Calculated properties

| Crystal | Space group | System | observed | Functional | Remark | Result |
|---|---|---|---|---|---|---|
| Ti2FeIr2PdAl2 | #115 | -2% biaxial strain in the (001) plane | - | PBEsol+DMFT | - | largest lasting moment of a d shell in the paramagnet 0.569 μB; largest instantaneous moment of a d shell 1.750 μB; mass enhancement of the quasiparticles 1.425 |
| Au5Pt | P4/mmm | - | - | HSE06 | - | density of states within about 0.2 eV of the Fermi level 0.271 states/eV per atom |
| TiZrSn2As2 | #99 | - | - | vdW-DF3-opt1 | doubtful: it includes the strain energy of another functional's geometry | formation energy -0.44 eV per atom |
| Au2HgGeTe4 | #121 | - | - | MACE-MPA-0 (machine-learned potential) | - | volume 33.1 Å³ per atom |
| RbLiCu2Br4 | #23 | - | - | HSE06 | without LO-TO splitting | highest zone-center phonon 301 cm⁻¹ |
| AgTaCl6 | #148 | - | - | r²SCAN | without LO-TO splitting | highest zone-center phonon 377 cm⁻¹ |
| MgHgZn3Se5 | R3m | - | - | r²SCAN+D3(BJ) | - | electron effective mass 0.11 electron masses |
| Cd2ZnS2Te | #119 | - | - | GW (G0W0@r²SCAN) | - | calculated band gap 1.60 eV |
| FeNi4 | Immm | -1.5% biaxial strain in the (100) plane | - | PBEsol | - | calculated band gap 0.00 eV |
| ZrPtS3Te | #156 | - | - | rVV10 | - | shear modulus (Hill average) 23.09 GPa; Young's modulus (Hill average) 58.03 GPa; elastic constant C11 121.9 GPa; elastic constant C12 32.89 GPa; elastic constant C13 17.96 GPa; elastic constant C33 38.00 GPa |
| Mg4GeSe4S | #8 | - | - | PET-OMAD-S (machine-learned potential) | - | shear modulus (Hill average) 41.53 GPa; Young's modulus (Hill average) 102.7 GPa; highest zone-centre vibration of the computed cell 246.4 cm⁻¹; energy of mixing from Mg4GeS5 and Mg4GeSe5 in the I4 structure 5.602 meV/atom; Poisson's ratio (Hill average) 0.236; longitudinal speed of sound in a polycrystal 5.287 km/s |
| In6P3SbAs2 | C2/m | - | - | PET-OMat-S (machine-learned potential) | - | volume 23.4 Å³ per atom |
| In3As2Sb | #156 | - | - | HSE06 | - | calculated band gap 0.00 eV |
| B2 RhAl | - | -2% biaxial strain in the (111) plane | - | r²SCAN | - | volume 12.9 Å³ per atom |
| MgZn4SSe4 | #119 | -2% uniaxial strain along [001] | - | vdW-DF3-opt2 | - | energy relative to the unstrained cell 1.412 meV/atom; uniaxial stress, positive in tension -0.835 GPa |
| Cd2ZnSeTe2 | Cmc21 | - | - | r²SCAN | - | hole mass (harmonic mean over directions) 0.265 m_e |
| ZnY3N | #47 | - | - | PBEsol | - | lowest optical phonon at the zone centre (negative if imaginary) 69.80 cm⁻¹ |
| tetragonal TiIr | - | - | TiIr (phase not stated): band gap 0 eV (a metal, no gap) | GW (G0W0@PBE) | - | calculated band gap 0.00 eV |
| V6AlZn | Pm-3 | - | - | WC | - | calculated band gap 0.00 eV |
| Hg3SnSeTe3 | #123 | - | - | PET-OMAD-S (machine-learned potential) | - | shear modulus (Hill average) 18.26 GPa; Young's modulus (Hill average) 49.19 GPa; elastic constant C11 74.22 GPa; elastic constant C12 50.53 GPa; elastic constant C13 34.30 GPa; elastic constant C33 95.51 GPa |
| AgBaIrH6 | #216 | on the lattice of NaBaIrH6 | - | PBEsol | - | calculated smallest direct gap 3.208 eV |
| SrAlB2O6 | #148 | - | - | r²SCAN | - | density 3.556 g/cm³; mean distance to the nearest neighbour 1.542 Å; lattice constant a 4.883 Å; lattice constant c 15.76 Å; mean distance from the Al site to its 6 nearest neighbours 1.882 Å |
| Hf3C2N | I4/mmm | - | - | PBEsol | without LO-TO splitting | highest zone-center phonon 630 cm⁻¹ |
| Hf2Zr2S3Se5 | #156 | - | - | r²SCAN+D3(BJ) | - | electron effective mass 0.52 electron masses |